Computed values

## trigonal EuMn2O3 (space group P-3m1)
r²SCAN+U results
electric field gradient (EFG) V_zz at europium nuclei: -16.3 ×10²¹ V/m²
asymmetry parameter of the electric field gradient at Eu: 0.00
modulus of the europium nuclear quadrupole coupling e²Qq/h: 355 MHz
highest zero-field quadrupole resonance frequency of the Eu nuclei: 107 MHz
electric field gradient (EFG) V_zz at manganese nuclei: 1.59 ×10²¹ V/m²
asymmetry parameter of the electric field gradient at Mn: 0.00

## cubic Ra2BiScO6 (space group Fm-3m)
DFT (r2SCAN) results
band gap E_g neglecting spin-orbit coupling (r2SCAN): 2.15 eV